Computed values

Crystal & Symmetry & System & Functional & Remark & Result \\
\hline
indium aluminum nitride InAl$_7$N$_8$ & Cm & Al-site Cr, alloy with ordered site occupancy, 4b crystallographic site with 4 adjacent nitrogen atoms, 1.89 Å away on average & r2SCAN with HSE06 band edges & this method missed its lab check on levels & zero-phonon energy for hole capture at a centre of charge 0 2.66 eV; reorganisation energy λ for hole capture by a centre of charge 0 0.73 eV; mean phonon energy of the q → q + 1 hole-capture transition with q = 0 80 meV; lower bound on the Huang–Rhys factor S for hole capture in charge state 0 9.1; classical activation barrier to radiationless hole capture at a centre of charge 0 1.29 eV; emission bandwidth at 300 K for hole capture by a center of charge 0 0.59 eV \\
CuAu-ordered GaAlAs$_2$ & - & Ga-site Rh, alloy with ordered site occupancies & r2SCAN with HSE06 band edges & - & zero-phonon energy for hole capture at a centre of charge -1 0.93 eV; reorganisation energy λ for hole capture by a centre of charge -1 0.12 eV; mean phonon energy of the q → q + 1 hole-capture transition with q = -1 28 meV; lower bound on the Huang–Rhys factor S for hole capture in charge state -1 4.1; classical activation barrier to radiationless hole capture at a centre of charge -1 1.39 eV; emission bandwidth at 300 K for hole capture by a center of charge -1 0.19 eV \\
3R-MoS$_2$ & R3m & Mo-site C & DD-RSH-CAM & - & zero-phonon energy for hole capture at a centre of charge -2 0.96 eV; reorganisation energy λ for hole capture by a centre of charge -2 0.07 eV; photoluminescence peak energy for radiative recombination of a valence-band hole with the defect in charge state -2 0.90 eV; emission bandwidth at 300 K for hole capture by a center of charge -2 0.14 eV \\
sinoite (Si$_2$ON$_2$) & - & Ag in an interstitial position & DD-RSH-CAM & a lower state may be missing; the carriers may be the host's own; a charge may not be stable; this method missed its lab check on levels & zero-phonon energy for hole capture at a centre of charge 0 6.15 eV; reorganisation energy λ for hole capture by a centre of charge 0 1.07 eV; mean phonon energy of the q → q + 1 hole-capture transition with q = 0 72 meV; lower bound on the Huang–Rhys factor S for hole capture in charge state 0 14.8; classical activation barrier to radiationless hole capture at a centre of charge 0 6.03 eV; photoluminescence peak energy for radiative recombination of a valence-band hole with the defect in charge state 0 5.08 eV \\
wurtzite AlN & P63mc & Pt on Al's site & r2SCAN with HSE06 band edges & - & zero-phonon energy for hole capture at a centre of charge -1 3.02 eV; reorganisation energy λ for hole capture by a centre of charge -1 0.67 eV; mean phonon energy of the q → q + 1 hole-capture transition with q = -1 66 meV; classical activation barrier to radiationless hole capture at a centre of charge -1 2.08 eV; emission bandwidth at 300 K for hole capture by a center of charge -1 0.53 eV \\
2H-WS2 & P63/mmc & interstitial Al & r2SCAN+rVV10 with HSE06 band edges & a lower state may be missing & zero-phonon energy for electron capture at a centre of charge +2 1.17 eV; lattice relaxation energy for electron capture by the +2 charge state 0.02 eV; emission bandwidth at 300 K for electron capture by a center of charge +2 0.08 eV \\
hexagonal La$_2$O$_3$ & P-3m1 & Cu in an interstitial position & DD-RSH-CAM & a lower state may be missing; this method missed its lab check on levels & zero-phonon energy for electron capture at a centre of charge +2 3.71 eV; lattice relaxation energy for electron capture by the +2 charge state 2.21 eV; mean energy of the phonons coupled to electron capture by a center of charge +2 46 meV; classical barrier for electron capture by multiphonon emission at a center of charge +2 0.25 eV; free-to-bound emission peak (radiative electron capture, initial q = +2) 1.49 eV; emission bandwidth at 300 K for electron capture by a center of charge +2 0.89 eV \\
rutile (TiO$_2$) & - & Ti-site Cr & r2SCAN with HSE06 band edges & this method missed its lab check on levels & zero-phonon energy for electron capture at a centre of charge 0 2.01 eV; lattice relaxation energy for electron capture by the 0 charge state 0.74 eV; mean energy of the phonons coupled to electron capture by a center of charge 0 79 meV; lower limit of the Huang-Rhys parameter for electron capture at q = 0 9.3; classical barrier for electron capture by multiphonon emission at a center of charge 0 0.54 eV; emission bandwidth at 300 K for electron capture by a center of charge 0 0.60 eV \\
zinc blende AlP & - & Ta in an interstitial position & DD-RSH-CAM & a lower state may be missing; this method missed its lab check on levels & zero-phonon energy for hole capture at a centre of charge +1 1.44 eV; reorganisation energy λ for hole capture by a centre of charge +1 0.19 eV; mean phonon energy of the q → q + 1 hole-capture transition with q = +1 47 meV; lower bound on the Huang–Rhys factor S for hole capture in charge state +1 4.0; classical activation barrier to radiationless hole capture at a centre of charge +1 2.11 eV; photoluminescence peak energy for radiative recombination of a valence-band hole with the defect in charge state +1 1.25 eV \\
hexagonal GaN & - & Ar in an interstitial position & HSE06 & the carriers may be the host's own; a lower state may be missing; this method missed its lab check on levels & zero-phonon energy for electron capture at a centre of charge +1 1.84 eV; lattice relaxation energy for electron capture by the +1 charge state 1.05 eV; mean energy of the phonons coupled to electron capture by a center of charge +1 65 meV; lower limit of the Huang-Rhys parameter for electron capture at q = +1 16.2; classical barrier for electron capture by multiphonon emission at a center of charge +1 0.15 eV; free-to-bound emission peak (radiative electron capture, initial q = +1) 0.79 eV \\
wurtzite ZnO & P6$_3$mc & Zn-site Ag & HSE06 & - & zero-phonon energy for electron capture at a centre of charge 0 1.42 eV; lattice relaxation energy for electron capture by the 0 charge state 0.80 eV; mean energy of the phonons coupled to electron capture by a center of charge 0 61 meV; lower limit of the Huang-Rhys parameter for electron capture at q = 0 13.0; classical barrier for electron capture by multiphonon emission at a center of charge 0 0.12 eV; free-to-bound emission peak (radiative electron capture, initial q = 0) 0.63 eV \\
zinc blende InP & - & Mo in an interstitial position & r2SCAN+rVV10 with HSE06 band edges & a lower state may be missing & zero-phonon energy for electron capture at a centre of charge +2 0.86 eV; lattice relaxation energy for electron capture by the +2 charge state 0.22 eV; mean energy of the phonons coupled to electron capture by a center of charge +2 30 meV; lower limit of the Huang-Rhys parameter for electron capture at q = +2 7.3; classical barrier for electron capture by multiphonon emission at a center of charge +2 0.46 eV; emission bandwidth at 300 K for electron capture by a center of charge +2 0.26 eV \\